| crystal | system | method | remark | result |
|---|---|---|---|---|
| Al(CH3)F* → Al(CH3)* + F* on Al/Rh-terminated RhAl(110) with 6.9 Al(CH3)/nm² preadsorbed | A = 1.01 nm² | r2SCAN+rVV10//rev-vdW-DF2 | this method puts whole depositions too far uphill; the layer rearranges into a higher form than its reference, and a lower one may exist; an adsorbed state may be short-lived; the surface itself rearranges | reaction energy (each species adsorbed separately) 0.50 eV |
| surface reaction CH2NH* → CH2* + NH* over Al-terminated D0_23-ZrAl3(110) | - | harmonic transition-state theory on rev-vdW-DF2 | this method missed its lab check on barriers | log10 of the forward rate constant in s⁻¹ (200 °C) 3.9; log10 of the forward rate constant in s⁻¹ (300 °C) 5.6; log10 of the forward rate constant in s⁻¹ (400 °C) 6.8; log10 of the backward rate constant in s⁻¹ (300 °C, per site at unit coverages) -6.8; log10 of the reaction probability per collision from the gas (300 °C) 0.0 |